{"compound": "Mo(NH2)I3 adsorbed on Mo/N-terminated β-Mo2N(001)", "method": "rev-vdW-DF2", "remark": "the program warned about an electronic state; close to its periodic image, so may depend on the cell's size; some starts fell apart, so it may be short-lived", "length of the longest N-H bond within the adsorbed species [Å]": 1.03}